Simulation summary

With scalar-relativistic ωB97M-V, we obtain for the isolated neutral K–Lu diatomic system (lowest electronic state found, relative to the separated-atom limit) (remark: not checked against measurements) a pair potential V(r) at r = 0.3 Å of 7807.8 eV, a pair potential V(r) at r = 0.35 Å of 5202.1 eV, a pair potential V(r) at r = 0.4 Å of 3586.8 eV, a pair potential V(r) at r = 0.45 Å of 2510.3 eV, a pair potential V(r) at r = 0.5 Å of 1789.1 eV and a pair potential V(r) at r = 0.6 Å of 975.7 eV. Calculations on an isolated pair of neutral O and In atoms (lowest electronic state found, relative to the separate atoms) with scalar-relativistic r2SCAN (remark: not checked against measurements) yield a pair potential V(r) at r = 0.5 Å of 800.3 eV, a pair potential V(r) at r = 0.6 Å of 443.6 eV, a pair potential V(r) at r = 0.7 Å of 257.3 eV, a pair potential V(r) at r = 0.8 Å of 155.2 eV, a pair potential V(r) at r = 0.9 Å of 95.96 eV and a pair potential V(r) at r = 1 Å of 59.97 eV. Calculations on the isolated neutral H–Sr diatomic system (lowest electronic state found, relative to the separated-atom limit) with scalar-relativistic ωB97M-V (remark: not checked against measurements) yield a pair potential V(r) at r = 0.6 Å of 65.76 eV, a pair potential V(r) at r = 0.7 Å of 41.10 eV, a pair potential V(r) at r = 0.8 Å of 26.75 eV, a pair potential V(r) at r = 0.9 Å of 17.89 eV, a pair potential V(r) at r = 1 Å of 12.04 eV and a pair potential V(r) at r = 1.1 Å of 8.057 eV. With scalar-relativistic PBE0, we obtain for an isolated pair of neutral Mg and Rb atoms (lowest electronic state found, relative to the separate atoms) (remark: not checked against measurements) a pair potential V(r) at r = 3 Å of 0.406 eV, a pair potential V(r) at r = 3.25 Å of 0.112 eV and a pair potential V(r) at r = 3.5 Å of -0.046 eV. With scalar-relativistic Hartree-Fock, we obtain for an isolated pair of neutral Al and V atoms (lowest electronic state found, relative to the separate atoms) (remark: not checked against measurements) a pair potential V(r) at r = 0.15 Å of 10391.5 eV, a pair potential V(r) at r = 0.2 Å of 5937.6 eV, a pair potential V(r) at r = 0.25 Å of 3752.0 eV, a pair potential V(r) at r = 0.3 Å of 2568.5 eV, a pair potential V(r) at r = 0.35 Å of 1766.8 eV and a pair potential V(r) at r = 0.4 Å of 1231.3 eV. With scalar-relativistic Hartree-Fock, we obtain for the isolated neutral Ne–Cd diatomic system (lowest electronic state found, relative to the separated-atom limit) (remark: not checked against measurements) a pair potential V(r) at r = 0.5 Å of 956.5 eV, a pair potential V(r) at r = 0.6 Å of 539.3 eV, a pair potential V(r) at r = 0.7 Å of 322.5 eV, a pair potential V(r) at r = 0.8 Å of 201.5 eV, a pair potential V(r) at r = 0.9 Å of 131.0 eV and a pair potential V(r) at r = 1 Å of 87.23 eV. With scalar-relativistic CCSD(T), we obtain for the isolated neutral N–Tl diatomic system (lowest electronic state found, relative to the separated-atom limit) (remark: not checked against measurements) a pair potential V(r) at r = 0.5 Å of 903.9 eV, a pair potential V(r) at r = 0.6 Å of 503.2 eV and a pair potential V(r) at r = 0.7 Å of 289.6 eV. Calculations on the isolated neutral Sr–Hg diatomic system (lowest electronic state found, relative to the separated-atom limit) with scalar-relativistic MP2 (remark: not checked against measurements) yield a pair potential V(r) at r = 1 Å of 264.9 eV, a pair potential V(r) at r = 1.1 Å of 170.5 eV, a pair potential V(r) at r = 1.2 Å of 112.3 eV, a pair potential V(r) at r = 1.3 Å of 75.44 eV, a pair potential V(r) at r = 1.4 Å of 51.55 eV and a pair potential V(r) at r = 1.5 Å of 35.84 eV. With scalar-relativistic PBE0, we obtain for the isolated neutral H–Hf diatomic system (lowest electronic state found, relative to the separated-atom limit) (remark: not checked against measurements; lacks spin-orbit coupling, which matters here) a pair potential V(r) at r = 0.45 Å of 171.4 eV, a pair potential V(r) at r = 0.5 Å of 126.4 eV, a pair potential V(r) at r = 0.6 Å of 71.31 eV, a pair potential V(r) at r = 0.7 Å of 41.72 eV, a pair potential V(r) at r = 0.8 Å of 25.03 eV and a pair potential V(r) at r = 0.9 Å of 15.05 eV. Calculations on the isolated neutral Al–Sb diatomic system (lowest electronic state found, relative to the separated-atom limit) with scalar-relativistic r2SCAN (remark: not checked against measurements) yield a pair potential V(r) at r = 2 Å of 0.177 eV, a pair potential V(r) at r = 2.2 Å of -1.308 eV and a pair potential V(r) at r = 2.4 Å of -1.869 eV. Calculations on the isolated neutral Kr–Sr diatomic system (lowest electronic state found, relative to the separated-atom limit) with scalar-relativistic Hartree-Fock (remark: not checked against measurements) yield a pair potential V(r) at r = 1.3 Å of 73.46 eV, a pair potential V(r) at r = 1.4 Å of 53.65 eV, a pair potential V(r) at r = 1.5 Å of 39.05 eV, a pair potential V(r) at r = 1.6 Å of 28.60 eV, a pair potential V(r) at r = 1.8 Å of 15.44 eV and a pair potential V(r) at r = 2 Å of 8.350 eV. With scalar-relativistic LDA, we obtain for an isolated pair of neutral V and Cu atoms (lowest electronic state found, relative to the separate atoms) (remark: not checked against measurements) a pair potential V(r) at r = 0.5 Å of 1125.7 eV, a pair potential V(r) at r = 0.6 Å of 580.5 eV, a pair potential V(r) at r = 0.7 Å of 322.7 eV, a pair potential V(r) at r = 0.8 Å of 190.4 eV, a pair potential V(r) at r = 0.9 Å of 115.5 eV and a pair potential V(r) at r = 1 Å of 69.99 eV. Calculations on the isolated neutral Co–Zn diatomic system (lowest electronic state found, relative to the separated-atom limit) with scalar-relativistic Hartree-Fock (remark: not checked against measurements) yield a pair potential V(r) at r = 2 Å of 3.001 eV and a pair potential V(r) at r = 2.2 Å of 1.738 eV. With scalar-relativistic LDA, we obtain for an isolated pair of neutral Ti and W atoms (lowest electronic state found, relative to the separate atoms) (remark: not checked against measurements) a pair potential V(r) at r = 0.3 Å of 9109.8 eV, a pair potential V(r) at r = 0.35 Å of 6071.6 eV, a pair potential V(r) at r = 0.4 Å of 4142.0 eV, a pair potential V(r) at r = 0.45 Å of 2885.7 eV, a pair potential V(r) at r = 0.5 Å of 2061.7 eV and a pair potential V(r) at r = 0.6 Å of 1120.8 eV. Calculations on the isolated neutral C–Cu diatomic system (lowest electronic state found, relative to the separated-atom limit) with scalar-relativistic PBE0 (remark: not checked against measurements) yield a pair potential V(r) at r = 0.4 Å of 703.1 eV, a pair potential V(r) at r = 0.45 Å of 507.5 eV, a pair potential V(r) at r = 0.5 Å of 362.4 eV, a pair potential V(r) at r = 0.6 Å of 187.3 eV, a pair potential V(r) at r = 0.7 Å of 101.7 eV and a pair potential V(r) at r = 0.8 Å of 57.95 eV. Calculations on the isolated neutral Mg–Hf diatomic system (lowest electronic state found, relative to the separated-atom limit) with scalar-relativistic PBE0 (remark: not checked against measurements; lacks spin-orbit coupling, which matters here) yield a pair potential V(r) at r = 1.5 Å of 16.10 eV, a pair potential V(r) at r = 1.6 Å of 11.59 eV, a pair potential V(r) at r = 1.8 Å of 6.378 eV, a pair potential V(r) at r = 2 Å of 3.375 eV, a pair potential V(r) at r = 2.2 Å of 1.582 eV and a pair potential V(r) at r = 2.4 Å of 0.530 eV.